Computed values

Within PBEsol on r²SCAN geometries, a Co$_\text{Si}$ center in Pd$_2$Si (palladium silicide) [P$\bar{6}$2m] (most favorable crystallographically distinct site, rich conditions limited only by the pure elements or spontaneous vacancies, no other intermetallics or compounds included) (remark: not checked against measurements) is found to have a dissolution energy of Co from bulk Co (Pd-rich) of 0.71 eV and a dissolution energy of Co from bulk Co (Si-rich) of 3.01 eV. Within PBEsol on r²SCAN geometries, substitutional Zn on the Ti site in amorphous TiN (mean value over the sites sampled) (remark: not checked against measurements; a learned potential made the glass; only 2 sites gave a value; sites were chosen for an easy hop of the host's atom) is found to have a binding energy to a neighboring Ti vacancy (positive = attractive) of -0.17 eV. Within r²SCAN, vacancy-mediated migration of Bi in W (tungsten) [Pm$\bar{3}$n] (replacing tungsten, with a tungsten-site vacancy as its partner) is found to have a Bader charge on Bi at the saddle point of -0.15 e, a m_Bi at the TS of 0 μB, a relaxation volume ΔV$_{rel}$ at the transition state of 1.1 Å3 and a minimum Bi-W distance at the transition state of 2.61 Å. gaseous Si(nBu)Cl2 (name: butyldichlorosilicon) was studied in binary-encounter-Bethe (BEB) theory on G0W0 levels//ωB97X-D3(BJ) (remark: not checked against measurements), where its total electron-impact ionization cross section at 70 eV equals 21.7 Å², its total electron-impact ionization cross section at 100 eV equals 20.7 Å², its total electron-impact ionization cross section at 200 eV equals 16.0 Å², its total electron-impact ionization cross section at 500 eV equals 9.15 Å² and its total electron-impact ionization cross section at 1000 eV equals 5.49 Å².